Ta2CN (space group I41/amd)
functional: r2SCAN
rigidity modulus: 162 GPa
Young's modulus E: 417 GPa

tetragonal Fe2IrPt2 (space group I4/mmm)
functional: r2SCAN
rigidity modulus: 100 GPa
Young's modulus E: 264 GPa

Li2RhO3 (space group C2/m)
functional: r2SCAN
rigidity modulus: 52 GPa
Young's modulus E: 136 GPa

orthorhombic NiFe2SnO6 (space group Pnnm)
functional: r2SCAN+U
rigidity modulus: 75 GPa
Young's modulus E: 199 GPa

triclinic Mn4GaGeW2O12 (space group P-1)
functional: r2SCAN+U
rigidity modulus: 79 GPa
Young's modulus E: 209 GPa

rhombohedral La12V6Sn (space group R-3)
functional: r2SCAN
rigidity modulus: 13 GPa
Young's modulus E: 34 GPa

orthorhombic AcRhS3 (space group Pnma)
functional: r2SCAN+rVV10
rigidity modulus: 47 GPa
Young's modulus E: 121 GPa

Ag2GeMo2S3 (space group Pm)
functional: r2SCAN+rVV10
rigidity modulus: 32 GPa
Young's modulus E: 86 GPa

triclinic ZnFe2V3O11 (space group P-1)
functional: r2SCAN+U
rigidity modulus: 39 GPa
Young's modulus E: 103 GPa

Mn5Pd2Au (space group P4/mmm)
functional: r2SCAN
rigidity modulus: 55 GPa
Young's modulus E: 143 GPa

cubic Ba2ZrTiO6 (space group Fm-3m)
functional: r2SCAN
rigidity modulus: 108 GPa
Young's modulus E: 267 GPa

rhombohedral CeY2Fe9 (space group R-3m)
functional: r2SCAN
rigidity modulus: 43 GPa
Young's modulus E: 114 GPa